Q: What does PET-OMat-S (machine-learned potential) give for In2Al2AsPBi2 in Cmm2?
A: The mixing enthalpy with respect to Pmm2 InAlAsBi and Pmm2 InAlPBi is 0.562 meV/atom.